Compound & Symmetry & Theory & Remark & Spin-spiral modulation wavelength with generalized Bloch boundary conditions [Å] \\
\hline
Ir2Mn & #164 & LDA, by the generalised Bloch theorem & - & 4 \\
vanadium(II) phosphate & #64 & LDA+U, by the generalised Bloch theorem & - & 13 \\
Mn3WO6 & R-3 & LDA+U, by the generalised Bloch theorem & with a gain too small to trust & 21 \\
MnCoZn4Ge3Te9 & #8 & LDA+U, by the generalised Bloch theorem & - & 10 \\
Rh2AlFeO6 & #187 & LDA+U, by the generalised Bloch theorem & - & 5 \\